orthorhombic InGaPSb (P2221) was studied in PBE, where its lowest optical phonon at the zone centre (negative if imaginary) equals 48.94 cm⁻¹.
Within HSE06+D3(BJ), a 2D sheet of GeSnI4 is found to have a calculated band gap of 2.52 eV.
Within optB88-vdW, marcasite-type cobalt diarsenide is found to have a density of states within about 0.2 eV of the Fermi level of 0.370 states/eV per atom and an energy relative to the P21/c structure of 19.01 meV/atom.
FeB-type manganese monoboride (at a pressure of 3 GPa) was studied in LDA, where its magnetic moment equals 0.93 μB/atom. Experiment gives MnB (Pnma) at ambient pressure a saturation moment per atom of 0.97 μB (0 K).
Within PBEsol, rhombohedral InGaTe2 (R-3m) is found to have a resistivity times mean free path, ρλ (in the basal plane) of 11.86 10⁻¹⁶ Ω m² and a resistivity times mean free path, ρλ (along c) of 12.77 10⁻¹⁶ Ω m².
monoclinic Ir2PtNiSi4 (Pm) (+2.4% axial strain in the [100] direction) was studied in PET-OMat-S (machine-learned potential), where its energy relative to the unstrained cell equals 5.675 meV/atom and its uniaxial stress, positive in tension equals 5.388 GPa.
monoclinic LiFeS2O8 (P21) was studied in PBE+U, where its lattice constant a equals 4.882 Å, its lattice constant b equals 8.442 Å, its lattice constant c equals 6.932 Å and its β of the conventional cell equals 96.00 °.
PtCu5 (Cmmm) was studied in revTPSS, where its calculated band gap equals 0.00 eV.